## GaRhSr (P4/nmm)
HISS results
density of electronic states g(E) within roughly 0.2 eV on either side of the Fermi level: 0.133 states/eV per atom
shear modulus (VRH average): 31.28 GPa
Hill Young's modulus E_H: 74.06 GPa
elastic stiffness c11: 126.8 GPa
elastic stiffness c12: 34.85 GPa
elastic stiffness c13: 18.49 GPa